Computed values

According to PBE0-D3(BJ)//ωB97X-D3(BJ), the reaction SiHF$_3$(g) + e⁻ → SiF$_3$⁺(g) + H(g) + 2e⁻ (remark: not checked against measurements) has a 0 K thermochemical threshold energy of 13.28 eV.